Calculated properties

- initially clean asymmetric-dimer Ge(100)-p(2×2) with HCl added to a coverage of 4.7 × 10¹⁴ cm⁻², recoil ejection of Cl from the surface, momentum imparted along the outward normal to the topmost atom, Cl, held to the surface by 1 Cl-Ge bond, 1.28 nm² surface cell at 0 K: DFT (r2SCAN) d(Cl–Ge) for the bond to the surface before the kick 2.17 Å, net Bader charge of the kicked chlorine atom prior to recoil -0.52 e